DFT results

| Compound | System | Method | Remark | Binding energy Eb of the zirconium 3d5/2 level with respect to the vacuum level of the surface without adsorbates (calibrated to one measured line) [eV] |
|---|---|---|---|---|
| hydroxylated (-111) surface of monoclinic ZrO2 with 4.5 bridging OH groups per nm² | surface Zr atom (bonded to 6 O, and to C of the adsorbate; 1.6 Å below the adsorbate-free surface's top heavy atom) beside intact adsorbed Pt(MeCp)Me3, adsorption density 0.75 nm⁻² | PBEsol ΔSCF on r2SCAN+rVV10 geometries | its lab check passed, but had no case like this; its calibration, in a metal, may not carry over; less sure for a transition metal in a compound | 185.51 |